palladium silver antimonide Pd5AgSb (space group No. 123)
functional: r²SCAN
product of resistivity and electron mean free path along the least favourable axis: 13.2 ×10⁻¹⁶ Ω m²

Mg6PdIn5 intermetallic (space group No. 65)
functional: r²SCAN
product of resistivity and electron mean free path along the least favourable axis: 13.5 ×10⁻¹⁶ Ω m²

Sc2NiOs3 intermetallic (space group No. 166)
functional: r²SCAN
product of resistivity and electron mean free path along the least favourable axis: 40.7 ×10⁻¹⁶ Ω m²

La6CoRhPt2 (space group R3)
functional: r²SCAN
product of resistivity and electron mean free path along the least favourable axis: 29.9 ×10⁻¹⁶ Ω m²

Ti5Sn (space group P-62m)
functional: r²SCAN
product of resistivity and electron mean free path along the least favourable axis: 26.8 ×10⁻¹⁶ Ω m²
transport spin polarization P_t: -16 %

lanthanum silver antimonide La5Ag2Sb (space group No. 140)
functional: r²SCAN
product of resistivity and electron mean free path along the least favourable axis: 28.5 ×10⁻¹⁶ Ω m²
transport spin polarization P_t: 1 %

NaCaMnBr6 (space group P312)
functional: r²SCAN+U+rVV10
product of resistivity and electron mean free path along the least favourable axis: 79.4 ×10⁻¹⁶ Ω m²
transport spin polarization P_t: 100 %

MgAu2Zn5 (space group Immm)
functional: r²SCAN
product of resistivity and electron mean free path along the least favourable axis: 11.8 ×10⁻¹⁶ Ω m²

titanium tantalum niobium boride Ti2Ta2NbB6 (space group No. 65)
functional: r²SCAN
product of resistivity and electron mean free path along the least favourable axis: 29.3 ×10⁻¹⁶ Ω m²

InHfSe2 (space group R3m)
functional: r²SCAN+rVV10
product of resistivity and electron mean free path along the least favourable axis: 81.0 ×10⁻¹⁶ Ω m²

MgAgAl intermetallic (space group No. 62)
functional: r²SCAN
product of resistivity and electron mean free path along the least favourable axis: 16.5 ×10⁻¹⁶ Ω m²

MnPt6Zn intermetallic (space group No. 123)
functional: r²SCAN
product of resistivity and electron mean free path along the least favourable axis: 8.36 ×10⁻¹⁶ Ω m²
transport spin polarization P_t: 12 %

platinum antimonide Pt4Sb (space group No. 74)
functional: r²SCAN
product of resistivity and electron mean free path along the least favourable axis: 24.7 ×10⁻¹⁶ Ω m²

Nb2RuIr intermetallic (space group No. 123)
functional: r²SCAN
product of resistivity and electron mean free path along the least favourable axis: 5.76 ×10⁻¹⁶ Ω m²

TaMo2Cr intermetallic (space group No. 99)
functional: r²SCAN
product of resistivity and electron mean free path along the least favourable axis: 12.6 ×10⁻¹⁶ Ω m²

titanium germanide Ti5Ge3 (space group No. 193)
functional: r²SCAN
product of resistivity and electron mean free path along the least favourable axis: 29.0 ×10⁻¹⁶ Ω m²

Mg5Au6Zn intermetallic (space group No. 71)
functional: r²SCAN
product of resistivity and electron mean free path along the least favourable axis: 11.7 ×10⁻¹⁶ Ω m²

Y6SnP2Se3 (space group C2/m)
functional: r²SCAN
product of resistivity and electron mean free path along the least favourable axis: 30.9 ×10⁻¹⁶ Ω m²

MgRh5Zn6 intermetallic (space group No. 71)
functional: r²SCAN
product of resistivity and electron mean free path along the least favourable axis: 18.0 ×10⁻¹⁶ Ω m²

MgPt6Ga8 intermetallic (space group No. 148)
functional: r²SCAN
product of resistivity and electron mean free path along the least favourable axis: 21.7 ×10⁻¹⁶ Ω m²

La2SnTe (space group C2/c)
functional: r²SCAN+rVV10
product of resistivity and electron mean free path along the least favourable axis: 136 ×10⁻¹⁶ Ω m²

MnRhCuAu (space group I-4m2)
functional: r²SCAN
product of resistivity and electron mean free path along the least favourable axis: 17.3 ×10⁻¹⁶ Ω m²

ScMgPd4Sn2 intermetallic (space group No. 166)
functional: r²SCAN
product of resistivity and electron mean free path along the least favourable axis: 12.8 ×10⁻¹⁶ Ω m²

MnAu4 intermetallic (space group No. 87)
functional: r²SCAN
product of resistivity and electron mean free path along the least favourable axis: 11.5 ×10⁻¹⁶ Ω m²
transport spin polarization P_t: 41 %

Hf2ZrMn intermetallic (space group No. 63)
functional: r²SCAN
product of resistivity and electron mean free path along the least favourable axis: 69.7 ×10⁻¹⁶ Ω m²

VMoPd4 intermetallic (space group No. 123)
functional: r²SCAN
product of resistivity and electron mean free path along the least favourable axis: 28.4 ×10⁻¹⁶ Ω m²

lanthanum zinc arsenide LaZn2As2 (space group No. 164)
functional: r²SCAN
product of resistivity and electron mean free path along the least favourable axis: 125 ×10⁻¹⁶ Ω m²

YVB4 (space group Pbam)
functional: r²SCAN
product of resistivity and electron mean free path along the least favourable axis: 73.6 ×10⁻¹⁶ Ω m²

SrMg2ZnGa intermetallic (space group No. 107)
functional: r²SCAN
product of resistivity and electron mean free path along the least favourable axis: 12.6 ×10⁻¹⁶ Ω m²

Rh2IrPt2 intermetallic (space group No. 71)
functional: r²SCAN
product of resistivity and electron mean free path along the least favourable axis: 5.48 ×10⁻¹⁶ Ω m²

Ta2NbSe2S4 (space group No. 156)
functional: r²SCAN+rVV10
product of resistivity and electron mean free path along the least favourable axis: 163 ×10⁻¹⁶ Ω m²
transport spin polarization P_t: 24 %

NbNi2Zn intermetallic (space group No. 123)
functional: r²SCAN
product of resistivity and electron mean free path along the least favourable axis: 13.4 ×10⁻¹⁶ Ω m²